DFT results

formula; space group; case; method; result
InAlB₂P₄; P3m1, no. 156; -4.5% biaxial strain in the (0001) plane; DFT-PBEsol; volume 15.7 Å³ per atom
ScLiO₂; P6₃/mmc, no. 194; -; DFT-PBEsol; hole mass (harmonic mean over directions) 1.134 m_e
fergusonite gadolinium orthoniobate; -; +1% uniaxial strain along [010]; DFT-HSE06; "hole mass (harmonic mean over directions) 1.566 m_e; largest spin moment on one atom 6.939 μB"
LaCrCl₂F₄; I4/mmm, no. 139; spins ferromagnetic; DFT-r2SCAN; net moment 0.38 μB per atom
Sr₃Zn₂Sn₂; Immm, no. 71; -; SevenNet-0 (machine-learned potential); "shear modulus (Hill average) 11.34 GPa; Young's modulus (Hill average) 30.51 GPa; Poisson's ratio (Hill average) 0.345; longitudinal speed of sound in a polycrystal 3.177 km/s; transverse speed of sound in a polycrystal 1.545 km/s; elastic Debye temperature 163.6 K"
Ta₃Tl₂S₆; R32, no. 155; -; AM05; density of states within about 0.4 eV of the Fermi level 0.272 states/eV per atom
HfZr₂VN₄; Cm, no. 8; +1.5% uniaxial strain along [100]; HISS; net moment 0.00 μB per atom
PbHSeBr; P63mc; -; r2SCANh; calculated smallest direct gap 3.692 eV
WAl₅; R32, no. 155; +2% biaxial strain in the (10-10) plane; DFT-r2SCAN; "density of states within about 0.2 eV of the Fermi level 0.264 states/eV per atom; energy relative to the unstrained cell 11.36 meV/atom; mean in-plane stress, positive in tension 5.901 GPa"
ordered Ta₀.₅Nb₀.₅N; P3̄m1, no. 164; -; r2SCAN+rVV10; "density of states within about 0.2 eV of the Fermi level 0.260 states/eV per atom; mean Fermi velocity 4.412 10⁵ m/s"
Cu₆InSn₂; C2/m, no. 12; -; DFT-PBEsol; density of states within about 0.2 eV of the Fermi level 0.307 states/eV per atom
Ni₂AgCuIn₂; P6̄m2, no. 187; -; r2SCAN+rVV10; volume 15.1 Å³ per atom